DFT results

crystal & system & theory & remark & result \\
\hline
α-Al$_2$O$_3$(0001) (initially bare) at a coverage of 7.3 HBr/nm² & removal of one surface atom as AlBr3(g), lateral cell area of 1.37 nm² & rev-vdW-DF2//r²SCAN+rVV10 & not checked against measurements; a rebuilt layer, which a real surface needn't reach; an upper bound & minimum removal energy over the sites sampled, any ligands coming from the surface 0.81 eV \\
rutile TiO$_2$ with 1 Ti replaced by Al and 1 O by F in a supercell of 8 formula units & (101) film strained to lattice-match MoO$_2$, minimum-energy configuration among those sampled, P1 space group, ideal rutile coordinate system & r²SCAN+rVV10 & not checked against measurements; for one orientation of the dopants & unit-cell edge length a 4.633 Å; unit-cell edge length b 4.848 Å; cell length c 2.907 Å; V$_f$.u. 32.60 Å^3; maximum deviation of the cell angles from 90° 2.8 deg \\
interstitial H atom near the interface of a SiO$_2$ layer on Si(110) & Δz = 2.2 Å into Si from interface 1, 2 Si bonded in the +1 state, 1 Si in the -1 state & r2SCAN & one site in one model; the same calculation in HSE06 missed its lab check & E(+1/-1) − E$_V$, with E$_V$ of Si 0.72 eV \\
vapor-phase ligand metathesis of NbI$_5$ with SiH$_2$Cl$_2$ giving NbClI$_4$ and SiH$_2$ClI & - & ωB97X-D3(BJ) & - & entropy of the singlet transition state relative to the separated reactants at 298 K and 1 bar -183.7 J/(mol K); ΔZPVE from the separated reactants to the singlet TS 2.6 kJ mol⁻¹ \\
amorphous SiO$_2$ surface with an OH density of 4.1 nm⁻² & full inhibitor layer of pyridine (bound by pyridine → pyridine*), 2.1 molecules per nm² in a 1.45 nm² surface cell & transition-state theory on optB88-vdW//r²SCAN+rVV10 & r2SCAN+rVV10 missed its lab check on layers' densities and losses; one more molecule would fit; one patch of a glass that a learned potential made; the slab has a lower form; this layer may not form & log10 of the first-order rate constant for molecular desorption in s⁻¹ at 150 °C 6.8; log10 of the first-order rate constant for molecular desorption in s⁻¹ at 250 °C 8.7; log10 of the first-order rate constant for molecular desorption in s⁻¹ at 350 °C 10.0; log10 of the first-order rate constant for molecular desorption in s⁻¹ at 450 °C 10.9 \\
amorphous ternary oxide containing indium and zinc in a mole ratio of 1 to 3 & O atom (bonded to 2 In and 2 Zn; 3.74 Å from the defect) at an O vacancy holding one H (charge +1; as H on metal; the missing O was bonded to 2 In and 2 Zn; nearest metals Zn at 1.8 Å, Zn at 2.3 Å, In at 2.5 Å, In at 2.6 Å and Zn at 2.8 Å) & r2SCAN & not checked against measurements; a learned potential made the glass; without the cell's charged background, about 0.2 eV higher per unit of positive charge; with the core hole its sign may differ & O 1s BE shift (initial state only) vs. mean O BE of the defect-free film 0.40 eV; ΔE$_B$(O 1s, initial state) with respect to the same site in the defect-free cell 0.13 eV \\
CH$_3$CHCH adsorbate on Al-terminated γ-TiAl (110) & - & rev-vdW-DF2 & - & net atoms-in-molecules (AIM) charge of the adsorbate -1.76 e; adsorption-induced work function change at a coverage of one adsorbate per 1.37 nm² -0.16 eV; highest harmonic vibrational frequency of the adsorbate 3002 cm⁻¹ \\
Mo at the coincidence interface of Ru(0001) with Al-terminated α-Al2O3(0001) & areal solute density 1/0.76 nm⁻², commensurate 3:1 surface cells, θ = 30°, ε(Al$_2$O$_3$) = -1.6%, -1.6% & r2SCAN & this method missed its lab check; an idealized interface, with no sites tried inside the Al2O3; the cell's two interfaces act on each other across the thin layer & change in Griffith work of interfacial separation per solute atom (Rice-Wang, negative if embrittling), solute on the ruthenium fracture surface 0.03 eV; segregation-induced change in ideal work of fracture per unit area, solute ending up on the Ru fracture surface 0.01 J/m^2 \\
monoclinic hafnium dioxide & O interstitial, most stable geometry for each charge state & DD-r²SCAN & the supercell may bias an open shell's anisotropy; not checked against measurements & formation energy shift per percent of tensile biaxial (001) strain, q = +1, at E$_F$ = E$_V$ -24 meV/%; strain coefficient of the formation energy for uniaxial stress along [100], tension positive, charge state q = +1, E$_F$ = VBM -23 meV/% \\
N occupying the oxygen site in amorphous 5:1:6 In-Ga-Zn oxide & 3-fold O site, pre-defect distances 1.90/1.93 Å to Zn and 2.09 Å to In & HSE06 & a learned potential made the glass; not checked against measurements, and a related check on crystals missed; a single hole may be bound too weakly; one site in one model & effective correlation energy U_eff 0.26 eV \\
substitutional barium at the Hf site in the 180° polarization domain wall lying on (010) in Pca2_1 Hf$_{0.5}$Zr$_{0.5}$O$_2$ & X$_2$^- mode changes sign across the DW, polar layers unshifted (locally Pbca), [001] layered cation ordering, q = -2, site (0, 0, 0) in the nonpolar reference cell, 1 defect/53 Å² of DW, DW motion by O shifts across the cation plane & LDA on r²SCAN+rVV10 geometries & not checked against measurements & E$_b$ of the pristine domain wall (same wall area) 0.766 eV \\
InGaZnO$_4$ (amorphous, low density, 5.53 g/cm³) & In atom (bonded to 5 O; to 6 O without the defect; 2.73 Å from the defect) at an O vacancy holding one H (charge +1; as H on metal; the missing O was bonded to 2 In and 1 Ga; nearest metals Ga at 2.0 Å, In at 2.1 Å, In at 2.7 Å, Ga at 3.0 Å and Zn at 3.3 Å) & r2SCAN & not checked against measurements; a learned potential made the glass; without the cell's charged background, about 0.2 eV higher per unit of positive charge; with the core hole its sign may differ & In 1s BE shift (initial state only) vs. mean In BE of the defect-free film 0.23 eV; ΔE$_B$(In 1s, initial state) with respect to the same site in the defect-free cell 0.33 eV \\
the reaction P2* → 2 P* on Rh(211) & - & non-spin-polarized r²SCAN+rVV10//rev-vdW-DF2 in VASP & the same calculation in rev-vdW-DF2 missed its lab check; these minima needn't be the lowest & ΔE‡_fwd relative to the local minimum adjoining the TS on the reactant side 0.535 eV; E$_a$,rev from the local minimum directly following the TS 0.351 eV \\
the aqueous equilibrium [Hf(C2H5NO2)(OH)4(H2O)] ⇌ [Hf(C2H4NO2)(OH)4]⁻ + H2O + H⁺ & ligand, in any protonation state: glycinate & ωB97M-V/SMD//B3LYP-D4 with 12 explicit outer waters & this method missed its lab check; the method's mean absolute error on like measurements is 1.6 log units & acid dissociation exponent at 25 °C 5.5; standard Gibbs energy of reaction (Δ$_r$G°) at 25 °C 31.2 kJ mol⁻¹ \\
amorphous ternary oxide containing indium and gallium in a mole ratio of 1 to 1 & O atom (bonded to 1 In and 2 Ga at 1.90 to 2.24 Å), pristine, quenched model 1 & HSE06 on r²SCAN geometries & such values missed their lab check; a learned potential made the glass & ¹⁷O NMR quadrupolar coupling parameter C_Q 6.05 MHz \\
elementary step MoO$_2$Cl$_2$* + * → MoOCl$_2$* + O* on Mo(321) & - & RPBE//rev-vdW-DF2 & this method puts whole depositions too far uphill & energy of reaction with all species adsorbed separately -0.39 eV \\